Computed values

Within r²SCAN, the (001) face of monoclinic Ba2TaN3 (barium tantalum nitride) (C2/c, No. 15) (film thickness 19.7 Å) is found to have a surface energy of 0.75 J/m2.
trigonal BaGeOsO6(11-20) (P312, No. 149) (film thickness 5.2 Å) was studied in PBEsol, where its surface energy equals 0.36 J/m2.
Within PBEsol, the (110) face of tetragonal Ni3Fe intermetallic (P4/mmm, No. 123) (film thickness 3.5 Å) is found to have a surface energy of 2.63 J/m2.
Within BEEF-vdW, the (001) face of monoclinic CuAu2Te4 (copper gold telluride) (C2/m, No. 12) (film thickness 12.1 Å) (remark: doubtful: it includes the strain energy of another functional's geometry) is found to have a surface energy of 0.16 J/m2.
The (100) face of tetragonal WMo8 intermetallic (I4/mmm, No. 139) (film thickness 9.4 Å) was studied in HISS (remark: doubtful: it includes the strain energy of another functional's geometry), where its surface energy equals 3.98 J/m2.
Within r²SCAN+SOC, the (101) face of tetragonal Ta3Al2 intermetallic (P4/mbm, No. 127) (film thickness 10.8 Å) (remark: doubtful: it includes the strain energy of another functional's geometry) is found to have a surface energy of 2.78 J/m2.
Within HISS, the (11-20) surface of RuNi3Cu2 (P3m1) (7.6 Å film) (remark: doubtful: it includes the strain energy of another functional's geometry) is found to have a surface energy of 1.53 J/m2.
Within r²SCAN+D3(BJ)-ATM, the (11-20) face of rhombohedral KPF6 (potassium hexafluorophosphate) (R-3, No. 148) (film thickness 3.7 Å) is found to have a surface energy of 0.19 J/m2.
The (100) face of tetragonal Cs2PtH4 (cesium platinum hydride) (P42/mnm, No. 136) (film thickness 12.2 Å) was studied in r²SCAN, where its surface energy equals 0.19 J/m2.
trigonal MgCd2SSe2(11-20) (P3m1, No. 156) (film thickness 9.7 Å) was studied in r²SCAN (remark: doubtful: it includes the strain energy of another functional's geometry), where its surface energy equals 0.72 J/m2.
Within PET-OMat-S (machine-learned potential), tetragonal Rb2HgGeSe4(100) (I-4, No. 82) (film thickness 11.6 Å) is found to have a surface energy of 0.12 J/m2.
The (11-20) surface of Ba6NiCu (P-31c) (7.6 Å film) was studied in PBEsol, where its surface energy equals 0.48 J/m2.
Within MACE-MPA-0 (machine-learned potential), the (010) face of monoclinic TiSiO4 (titanium orthosilicate) (P21/c, No. 14) (film thickness 8.8 Å) is found to have a surface energy of 0.76 J/m2.
Within HISS+SOC, the (100) surface of Li4CuNBr2 (Immm) (5.5 Å film) (remark: doubtful: it includes the strain energy of another functional's geometry) is found to have a surface energy of 0.81 J/m2.
Within r²SCAN+rVV10, the (110) surface of NbNiSn (F-43m) (10.5 Å film) is found to have a surface energy of 1.70 J/m2.
Within PBEsol, the (001) face of monoclinic ScBiO3 (scandium bismuth oxide) (P21/c, No. 14) (film thickness 15.0 Å) is found to have a surface energy of 0.49 J/m2.
trigonal CdTiTeO6(11-20) (P312, No. 149) (film thickness 5.2 Å) was studied in r²SCAN+D3(BJ)-ATM, where its surface energy equals 1.29 J/m2.
Within r²SCAN, the (110) face of tetragonal Hf2TaNi intermetallic (P4/mmm, No. 123) (film thickness 11.0 Å) is found to have a surface energy of 2.00 J/m2.
The (010) surface of Zr2NiS4 (Cm) (3.6 Å film) was studied in PBEsol, where its surface energy equals 0.81 J/m2.
Within HSE06, the (11-20) face of rhombohedral Sr2PdZn intermetallic (R3m, No. 160) (film thickness 8.8 Å) (remark: doubtful: it includes the strain energy of another functional's geometry) is found to have a surface energy of 0.56 J/m2.
rhombohedral ordered ZnSe0.6Te0.4(11-20) (R3m, No. 160) (film thickness 8.2 Å) was studied in Stillinger-Weber (force field), where its surface energy equals 0.80 J/m2.
Within HSE06, tetragonal VSiSb(100) (P4/nmm, No. 129) (film thickness 7.0 Å) (remark: doubtful: it includes the strain energy of another functional's geometry) is found to have a surface energy of 1.41 J/m2.
The (100) face of tetragonal Sc5SnBi4 intermetallic (I4/m, No. 87) (film thickness 9.4 Å) was studied in HSE06 (remark: doubtful: it includes the strain energy of another functional's geometry), where its surface energy equals 0.82 J/m2.
Within MS-B86bl, the (110) face of cubic TiTaNbIr intermetallic (F-43m, No. 216) (film thickness 8.9 Å) (remark: doubtful: it includes the strain energy of another functional's geometry) is found to have a surface energy of 2.54 J/m2.
The (110) surface of Ag4Zn5Al (P4/mmm) (3.9 Å film) was studied in HISS (remark: doubtful: it includes the strain energy of another functional's geometry), where its surface energy equals 0.93 J/m2.
monoclinic ZnSnAsSb(010) (Cc, No. 9) (film thickness 8.6 Å) was studied in r²SCAN+SOC (remark: doubtful: it includes the strain energy of another functional's geometry), where its surface energy equals 0.56 J/m2.
The (110) face of tetragonal TiNi2Ga intermetallic (P4/mmm, No. 123) (film thickness 6.4 Å) was studied in PET-OMat-S (machine-learned potential), where its surface energy equals 1.30 J/m2.
The (101) face of tetragonal VCo4Al5 intermetallic (P4/mmm, No. 123) (film thickness 11.0 Å) was studied in PET-OMat-S (machine-learned potential), where its surface energy equals 2.52 J/m2.
Within HSE12, the (0001) face of hexagonal MgAg3Zn3 intermetallic (P63/m, No. 176) (film thickness 9.0 Å) (remark: doubtful: it includes the strain energy of another functional's geometry) is found to have a surface energy of 0.87 J/m2.
Within r²SCAN, the (001) surface of RuO2 (C2/m) (10.8 Å film) is found to have a surface energy of 1.11 J/m2.
Within PET-OMat-S (machine-learned potential), the (110) face of cubic NaCaP (sodium calcium phosphide) (F-43m, No. 216) (film thickness 4.7 Å) is found to have a surface energy of 0.50 J/m2.
Within HSEsol, the (001) face of orthorhombic Ta2NbW3Mo6 intermetallic (Immm, No. 71) (film thickness 20.1 Å) (remark: doubtful: it includes the strain energy of another functional's geometry) is found to have a surface energy of 3.52 J/m2.